| Crystal | Symmetry | Case | Functional | Remark | Result |
|---|---|---|---|---|---|
| ordered GeSe0.5Te0.5 | - | free-standing 2D crystal, biaxially strained in plane by -0.75% | HLE17 | doubtful | electron affinity 4.34 eV |
| Ru2Ir3Cr | Amm2 | - | DFT-r2SCAN | - | lattice constant a 4.278 Å; lattice constant b 2.705 Å; lattice constant c 14.05 Å; density 16.96 g/cm³; mean distance to the nearest neighbour 2.631 Å |